First-principles data

WC run on Y4Sb3As in Pm-3m (remark: doubtful: it includes the strain energy of another functional's geometry) finished: E_mix (ref. YSb and YAs, both Fm-3m) = 39.83 meV/atom